compound & case & theory & remark & result \\
\hline
a-SiO₂ surface covered with fluorine at 4.1 atoms/nm² & reaction HfCp(NMe2)3 → Hf(C5H5)(NMe2)2* + NMe2* (opening one of the surface's Si-O bonds; HfCp(NMe2)3 = (cyclopentadienyl)tris(dimethylamido)hafnium), A = 1.45 nm² per cell & ωB97M-V//r2SCAN+rVV10 & r2SCAN+rVV10 missed its lab check on barriers; one patch of a glass that a learned potential made; the slab has a lower form & activation energy from the adsorbed state -0.01 eV; transition-state energy referenced to the reactants at infinite separation -1.05 eV \\
Si(100)-(2×1):H with one H on each dimer atom & etch step (*Si)2(*SiH)SiH + H2O(g) + H2O(g) → (*Si)(*SiH)SiH(OH) + *SiH + H2O(g) (H2O breaking the Si-Si back bond, with a second H2O as the proton's relay), surface area of 1.18 nm² per cell & RPBE//r2SCAN+rVV10 & r2SCAN+rVV10 missed its lab check on barriers & activation barrier relative to the adsorbed state 1.72 eV; energy of the TS referenced to the separated reactants 1.85 eV; barrier for the reverse step, starting from the adsorbed products 1.39 eV; overall barrier height with desorption, max(Ej − Ei) for state j after state i 1.85 eV \\